First-principles data

1. anatase TiO2(101) after O-to-Cl exchange of 7.8 O atoms/nm² (2 Cl per O removed), starting from the clean surface, in-plane supercell area: 1.16 nm2: rev-vdW-DF2//r2SCAN+rVV10 (remark: a rebuilt layer, which a real surface needn't reach) change in the vacuum level from the unmodified surface, with potentials aligned deep in the slab 1.24 eV
2. tetragonal P42/nmc ZrO2 with Ge substituting 6.25% of the cations, polar-phase (001) in-plane lattice, ε∥ = +3%, this phase in its lowest-energy epitaxial orientation, single quasirandom Zr30Ge2O64 supercell: r2SCAN+rVV10 (remark: this method missed its lab check; the tetragonal cell is distorted, and is tetragonal only on average) mean strain-clamped static permittivity, electronic plus ionic 18.8, ε⊥ at constant strain (4-fold axis in-plane) 20.5, lowest eigenvalue of the clamped static dielectric tensor 14.6, second-largest principal static permittivity at constant strain 20.6, maximum principal value of the clamped static dielectric tensor (constant strain) 21.2
3. gas-phase reaction TiI(OMe)3 → Ti(OMe)3 + I: a collision-limit estimate on r2SCAN-D4//PBE0-D3(BJ) (remark: not checked against measurements) upper limit of log10 k∞ (k∞ in s⁻¹) at 200 °C -14.3, upper limit of log10 k∞ (k∞ in s⁻¹) at 300 °C -8.6, upper limit of log10 k∞ (k∞ in s⁻¹) at 400 °C -4.5
4. interstitial Y in amorphous InGaZnO4, charge state q = +3, electron chemical potential at midgap, average over the cells' most stable sites: HSE06 on r2SCAN geometries (remark: not checked against measurements; a learned potential made the glass) solution energy referenced to the isolated Y atom -12.90 eV
5. bare Cu(111) slab, reaction AlMe2(OiPr) → AlMe(OiPr)* + Me* (AlMe2(OiPr) = isopropoxodimethylaluminium), 0.88 nm² periodic slab model: rev-vdW-DF2//r2SCAN+rVV10 (remark: r2SCAN+rVV10 missed its lab check on barriers) activation energy from the adsorbed state 0.40 eV, transition-state energy relative to the separated reactants -0.74 eV
6. unsupported 7-cation-layer ZrO2 (100) slab cleaved from the tetragonal P42/nmc phase, indices defined for lattice constants 3.6, 3.6, 5.2 Å, nothing adsorbed: r2SCAN on r2SCAN+rVV10 geometries (remark: not checked against measurements) surface energy σ (mean of both faces) 1.50 J/m2, energy above the bulk monoclinic (P21/c) polymorph 578.6 meV per cation, parent bulk phase energy with the monoclinic (P21/c) bulk set to zero 79.8 meV per cation, absolute vacuum-level difference between the two surfaces 0.01 eV
7. amorphous InGaZnO4 generated with a cooling rate of 3 K/ps, O atom (bonded to 2 Ga and 1 Zn; 2.48 Å from the defect) at an O vacancy holding one H (charge -1; as H on metal; the missing O was bonded to 3 Ga; nearest metals Ga at 1.9 Å, Ga at 2.4 Å, Ga at 2.5 Å, Ga at 2.7 Å and Zn at 3.4 Å): LAK on r2SCAN geometries (remark: such values missed their lab check; a learned potential made the glass; it may ionize in a larger cell; metals trap two of the electrons, and in HSE06 such forms are almost never as stable as charge +1) C_Q(¹⁷O) 5.07 MHz
8. Σ37 (750)[001] symmetric tilt grain boundary in bcc W: PBEsol + Landauer transport (remark: the same calculation in r2SCAN missed its lab check) RA product 1.13 fΩ m², mean electron reflectance 50.5 %, G/A (Landauer) 0.4482 ×10¹⁵ S/m²